Calculated properties

When an O atom (of a hydroxyl; neighbours Zn at 2.07 Å (which has 4 O), In at 2.17 Å (6 O), In at 2.29 Å (6 O); H at 0.991 Å; 0.99 Å from the defect) at interstitial H (charge -1; as a hydroxyl; nearest metals In at 2.5 Å, In at 2.5 Å, In at 2.8 Å, Zn at 2.8 Å and In at 3.0 Å) in amorphous InGaZnO4 (cooled at 270 K/ps) is calculated with HSE06 on r2SCAN geometries (remark: such values missed their lab check; a learned potential made the glass; metals trap two of the electrons, and in HSE06 such forms are almost never as stable as charge +1), the ¹⁷O QCC (C_Q) is -5.47 MHz and the asymmetry parameter of the nuclear quadrupole interaction is 0.26. When SiI2OC(CH3)(CHC(CH3)(O)) adsorbed on Ru/Si-terminated CsCl-type RuSi(110) is calculated with RPBE//rev-vdW-DF2 (remark: the same calculation in rev-vdW-DF2 missed its lab check), the formation energy w.r.t. CH4(g), H2O(g), SiH4(g), HI(g) and H2(g) is 4.42 eV. When the aqueous cleavage of the Ge-O bond of Ge(OH)3-OSiH3 (a cluster model of SiGe's oxide) by H2O2 (keeping its O-O bond) (associative attack at 1 molar etchant, with 3 more water molecules included explicitly) is calculated with ωB97M-V/C-PCM//B3LYP-D4 (remark: this method missed its lab check), the overall free-energy barrier ΔG‡ (25 °C, largest climb from the reactants or any earlier minimum) is 74.4 kJ mol⁻¹ and the base-10 logarithm of the per-bond Eyring rate in s⁻¹ at 25 °C and an etchant concentration of 1 mol L⁻¹ is -0.2. When an unsupported (111) film with a thickness of 3.07 nm, made of cubic Al3Sc (space group Pm-3m) (13 atomic layers thick, top surface covered by an ordered hydrogen overlayer at 3.5 atoms nm⁻², T = 300 K, current ∥ [1-21]) is calculated with RPBE on rescaled r2SCAN geometries (remark: not checked against measurements), the Sharvin conductance per unit width with EF shifted by -0.2 eV is 15.1 G₀/nm, the Sharvin conductance per unit width with EF shifted by -0.1 eV is 13.6 G₀/nm, the Sharvin conductance per unit width with EF shifted by +0.1 eV is 14.6 G₀/nm and the Sharvin conductance per unit width with EF shifted by +0.2 eV is 13.8 G₀/nm. When a surface N atom (bonded to Si, and to Mo of the adsorbate; accepting an H bond from N; level with the adsorbate-free surface's top heavy atom) beside the adsorbed product of the step N-MoF5* + NH3 → N-MoF4(NH2)* + HF (earlier: MoF6 binds at N-H and loses F as HF) on β-Si3N4(0001) with 6.0 NH2 and 6.0 NH per nm² (coverage 0.67 per nm²) is calculated with r2SCAN ΔSCF on r2SCAN+rVV10 geometries (remark: its lab check passed, but had no case like this; the product may have lower forms), the N 1s core-level shift excluding final-state screening, relative to the same line of the substrate is 0.78 eV. We ran PBEsol + Landauer transport on the Ag-on-Mo substitutional defect at a C11b MoSi2 (112)/[1-10] symmetric tilt boundary (areal solute density 4.89 atoms/nm²) (remark: the same calculation in r2SCAN missed its lab check on pure metals' clean boundaries; the solute changed the boundary's structure; may not be converged; sensitive to the cell, as the crystal has few channels) and found that its added area-specific resistance vs. the undoped boundary is 31.9 fΩ m², its area-specific resistance is 45.6 fΩ m², its R̄ is 86.8 % and its Landauer conductance per unit cross-sectional area is 0.01904 ×10¹⁵ S/m². We ran r²SCAN on P42/nmc tetragonal Hf0.5Zr0.5O2, Y on 6.25% of cation sites, compensating O vacancies on 1.56% of O sites (Hf15Zr15Y2O63 SQS supercell, one configuration, matched to the polar phase's (111) plane at +1% biaxial strain, own lowest-energy orientation) (remark: the same calculation in r2SCAN+rVV10 missed its lab check; the tetragonal cell is distorted, and is tetragonal only on average) and found that its one third of the trace of the static dielectric tensor at fixed strain is 36.9, its out-of-plane static permittivity at fixed strain, fourfold axis about 55° from the film normal is 30.5, its lowest principal low-frequency permittivity at constant strain, electronic plus ionic is 20.2, its intermediate principal value of the clamped static dielectric tensor is 36.8 and its largest principal static relative permittivity ε^S is 53.7. When a hydrogen–fluorine defect pair (H_i–F_O) in cubic Sc2O3 (charge state 0) is calculated with r²SCAN (remark: such values missed their lab check), the initial-state O 1s BE shift vs. pristine bulk (one atom, 1.7 Å from defect center) is -0.10 eV, the initial-state O 1s BE shift vs. pristine bulk (one atom, 2.1 Å from defect center) is -0.01 eV, the initial-state O 1s BE shift vs. pristine bulk (one atom, 2.6 Å from defect center) is -0.08 eV, the initial-state O 1s BE shift vs. pristine bulk (one atom, 4.0 Å from defect center) is -0.06 eV, the initial-state O 1s BE shift vs. pristine bulk (one atom, 4.1 Å from defect center) is -0.07 eV and the initial-state O 1s BE shift vs. pristine bulk (one atom at 4.2 Å from the defect center, lower-valued of 2 distinct environments there) is -0.18 eV. When thermal-mode ALD of NiSi, step 1 NiCl2, step 2 SiH3N(CH3)2, on the NiSi(111) growth surface with both Ni and Si in the terminating layer (doses: 10 Pa for 2 s then 100 Pa for 10 s, with 5 s purges) is calculated with a mean-field microkinetic model on RPBE//rev-vdW-DF2 (worse than guessing on published processes) (remark: this model missed its lab check; growth from the precursor alone may be false; some by-products' volatility is assumed; saturation is unsure, as dense layers rebuild the surface; no growth of NiSi; that may be false, as this functional puts deposition too far uphill), the net Ni gain per ALD cycle at a substrate temperature of 100 °C is 0.00 atoms/nm² and the net Si gain per ALD cycle at a substrate temperature of 100 °C is 0.00 atoms/nm². When a bilayer of α-In2Se3-type Ga2S3 (fourfold side down) sliding from AbBcA BaAcB to AbBcA CbBaC stacking (stacking written from the bottom layer up, anion sites capitalized) is calculated with DFT-LDA (remark: not checked against measurements), the cell parameter a (kept at the isolated-layer value) is 3.554 Å, the change in the potential step ΔV = V(vacuum above) − V(vacuum below) is -49.1 mV, the magnitude of ΔP_2D/2 on switching (out-of-plane dipole per unit area) is 0.217 pC/m and the peak interlayer shear stress (out of AbBcA BaAcB stacking) is 335 MPa. When gas-phase FeH(CO)2⁺ production via e⁻ + FeH(CO)3 → FeH(CO)2⁺ + CO + 2e⁻ is calculated with B2GP-PLYP-D3(BJ)//ωB97X-D3(BJ) (remark: not checked against measurements; a ground state's spin is unsure; spin-contaminated; a structure keeps a stray imaginary mode), the minimum energy thermochemically required for the reaction at 0 K is 9.66 eV. When the reaction O-H* + Ru(tmm)(CO)3 → O-Ru(CO)3(tmm·H)* (Ru(tmm)(CO)3 = tricarbonyl(trimethylenemethane)ruthenium) at a full inhibitor layer of aniline (bound by aniline + OH* → C6H6N* + H2O; 4.5 per nm²) on amorphous Al2O3 with 7.2 OH/nm² (in-plane cell area 1.11 nm²) is calculated with HSE06-D3(BJ)//r2SCAN+rVV10 (remark: not checked against measurements; from a constrained structure, not a true saddle; one patch of a glass that a learned potential made; the slab has a lower form), the saddle-point energy relative to the isolated reactants is 8.27 eV, the reaction barrier from the adsorbed state is 8.78 eV and the ΔETS, inhibited minus uninhibited surface, each at its best site is 7.62 eV.